DFT results

crystal & symmetry & functional & remark & result \\
\hline
Cs5RbIn2Bi2As2 & C2 & r2SCAN+rVV10 & with spin-orbit coupling & energy relative to the most stable decomposition products 31 meV atom⁻¹ \\
BCNiSm & P4/nmm, no. 129 & r2SCAN meta-GGA & - & formation enthalpy -0.53 eV atom⁻¹ \\